Simulation summary

With DD-PBE0, we obtain for H_i in a-In-Ga-Zn-O (In:Ga:Zn = 2:1:1) (site-averaged) (remark: a learned potential made the glass; leaves out levels buried in the valence band, so may be too shallow) a filled Kohn-Sham level of H relative to the conduction band minimum (charge -1) of -2.70 eV.
Calculations on the reaction Si-Si + H2O → Si-OH + H-Si of one molecule with one Si-Si bond in a-SiO_x with x = 1.75 (simulation cell: Si40O70) (at one 2.29 Å bond picked for a low transition state and as typical, with the attacked Si bonded to 3 O and 1 Si, and the leaving Si to 3 O and 1 Si at angles of 100°, 109° and 120° to the bond, in the product) with r2SCAN+rVV10 (remark: the glass is a bond-switching model) yield a distance from the attacked Si to the leaving Si of 3.02 Å, a distance from the attacked Si to the molecule's O of 1.66 Å, a distance from the molecule's O to the transferred H of 2.23 Å and a distance from the leaving Si to the transferred H of 1.46 Å.
Calculations on the thermal CoAl ALD sequence Co(CO)3(NO)/purge/Al(CH3CH(CH2)CH3)3/purge on Al/Co-terminated CoAl(110) (doses: 10 Pa for 2 s then 100 Pa for 10 s, with 5 s purges) with a mean-field microkinetic model on optB88-vdW//rev-vdW-DF2 (worse than guessing on published processes) (remark: this model missed its lab check; growth from the precursor alone may be false; the model has no sink for the precursor's carbon, so any that stays limits growth; saturation is unsure, as dense layers rebuild the surface; no growth of CoAl, with solid C favoured; that may be false, as this functional puts deposition too far uphill) yield a net Al growth per cycle (100 °C) of 0.00 atoms/nm², a net Co growth per cycle (100 °C) of 0.00 atoms/nm², a net Al growth per cycle (200 °C) of 0.00 atoms/nm² and a net Co growth per cycle (200 °C) of 0.00 atoms/nm².
Calculations on gaseous Se(NMe2)(OH) (name: (dimethylamido)(hydroxo)selenium) with CCSD(T)//ωB97X-D3(BJ) (remark: not checked against measurements) yield a vertical ionization energy of 8.70 eV, an adiabatic ionization energy of 7.84 eV, an adiabatic electron affinity of 0.22 eV and an anion vertical detachment energy of 1.73 eV.
With ωB97M-V//ωB97X-D3(BJ), we obtain for gaseous RuMeF⁻ (anion of: fluoro(methyl)ruthenium) (remark: a structure keeps a stray imaginary mode) a ground-state spin multiplicity of 4.
Calculations on BCl2(ads) on clean Cu(111) (molecularly adsorbed at 1.14 per nm²) with r2SCAN+rVV10 (remark: a lower site may have been missed) yield a deformation energy of the surface of 0.03 eV, a deformation energy of the adsorbate of 0.24 eV, an interaction energy of the deformed adsorbate and surface of -2.83 eV, a nonlocal dispersion term of the adsorption energy of -0.33 eV, a zero-point energy change on adsorption of 0.02 eV and a highest harmonic wavenumber of the adsorbate of 705 cm-1.
Calculations on a Cl atom (bonded to Si; accepting 2 H bonds from O) of intact adsorbed SiH2Cl2 on amorphous Al2O3 with 7.2 OH per nm² (coverage 0.90 per nm²) with r2SCAN+rVV10 (remark: one small patch, and a learned potential made the glass; the surface is metastable, as it has a lower form; a bond of the surface opens) yield a bond length Cl-Si of 2.31 Å, a shortest hydrogen-bond length from H to its acceptor (accepted from O) of 2.15 Å and a height above the adsorbate-free surface's top heavy atom of 0.3 Å.
With ωB97X-D3(BJ), we obtain for gaseous AlMe(OSiMe3) (name: methyl(trimethylsiloxo)aluminium) a Hirshfeld charge on the Al atom of 0.43 e, a Hirshfeld charge on the methyl ligand of -0.16 e, a Hirshfeld charge on the trimethylsiloxo ligand of -0.27 e, a Hirshfeld spin population on the Al atom of 0.77, a Hirshfeld spin population on the methyl ligand of 0.15 and a Hirshfeld spin population on the trimethylsiloxo ligand of 0.08.
With DFT-r2SCAN, we obtain for an O atom (bonded to 1 In, 1 Ga and 1 Zn; 3.24 Å from the defect) at an O vacancy (charge +2; the missing O was bonded to 1 In and 2 Zn; nearest metals In at 2.2 Å, Zn at 2.4 Å, Zn at 2.5 Å, Ga at 2.7 Å and Ga at 2.8 Å) in amorphous InGaZnO4 (remark: not checked against measurements; a learned potential made the glass; without the cell's charged background, about 0.2 eV higher per unit of positive charge; with the core hole its sign may differ) an initial-state O 1s binding-energy shift (relative to its element's mean in the defect-free film) of -0.08 eV and an initial-state O 1s binding-energy shift (relative to the same atom without the defect) of -0.11 eV.
With HSE06+D3(BJ)//r2SCAN+rVV10, we obtain for W_6 on clean α-MoO3(010) (most favorable adsorption geometry found, cluster unreacted with the surface) (remark: the same calculation in r2SCAN+rVV10 missed its lab check; an atom lies within the surface; a larger cell may hold a lower, longer shape; rests on an intact structure that is metastable against reacting with the surface; the program warned about an electronic state) an energy to split into adsorbed clusters of 4 and 2 atoms of -1.10 eV.
With ωB97X-D3(BJ), we obtain for gaseous SnF2Br⁻ (singlet, anion of: bromodifluorotin) a Hirshfeld charge on the Sn atom of 0.20 e, a Hirshfeld charge on each F atom of -0.39 e and a Hirshfeld charge on the Br atom of -0.42 e.
Calculations on an O vacancy near the interface of SiO2 on the polar faces of GaN (0.7 Å into the amorphous SiO2 from interface 1, the Ga face, (0001), of GaN against SiO2, total charge 0, reaction: the O vacancy + H2 → 2 H on its cations) with DFT-HSE06 (remark: one path at one site in one model; not checked against measurements) yield a forward barrier of 0.39 eV, a reverse barrier of 1.71 eV and a reaction energy (final less initial state) of -1.32 eV.
With DFT-r2SCAN, we obtain for a Ga vacancy plus added H near the amorphous Al2O3/amorphous InGa3Zn2O8 interface (d_int = 2.2 Å (in a-InGa3Zn2O8, from interface #1)) (remark: one site in one model; this method missed its lab check) a O-H bond length (charge state 0) of 0.987 Å, a harmonic O-H stretch wavenumber (charge state 0) of 3309 cm-1, an anharmonic O-H stretch wavenumber (charge state 0) of 3009 cm-1, a harmonic O-D stretch wavenumber (charge state 0) of 2409 cm-1 and an anharmonic O-D stretch wavenumber (charge state 0) of 2252 cm-1.
With DLPNO-CCSD(T)/CBS//B3LYP-D4 plus ωB97M-V/SMD solvation, we obtain for the GeH(SiH3)F-H + H2O2 reaction (aqueous Ge-H oxidation, cluster model of SiGe) (concerted oxidation pathway, an alternative to the lowest one located, 3 additional explicit waters, etchant concentration 1 mol/L) (remark: this method missed its lab check; ωB97M-V's barriers for Ge and SiGe are far above those from measured etch rates) a Gibbs energy barrier at 25 °C (largest rise from the reactants or any minimum reached first) of 146.5 kJ/mol.
With HSE06-D3(BJ)//r2SCAN+rVV10, we obtain for the reaction Al* + 3 F* + 2 Zn(C2H5)2(g) → Al vacancy + AlF(C2H5)2(g) + 2 ZnF(C2H5)(g) at a top Al atom (originally bonded to 4 F and 2 O) on amorphous form of AlOF (restructured surface, 1.39 nm² supercell) (remark: r2SCAN+rVV10 missed its lab check on which materials etch; one site of one small amorphous model) an overall reaction energy per atom removed of 6.58 eV.
Calculations on the reaction NH2* + OctPO3H2 → C8H18O3P* + NH3 (OctPO3H2 = octylphosphonic acid) on NH2/NH-terminated amorphous Si3N4 (4.3 NH2/nm², 4.3 NH/nm²) (lateral cell area: 2.33 nm²) with ωB97M-V//r2SCAN+rVV10 (remark: not checked against measurements; its edge-sharing tetrahedra may be unusually reactive; one patch of a glass that a learned potential made; the slab has a lower form) yield a reaction energy (from the separated reactants to the separated products, with the surface annealed) of -1.62 eV.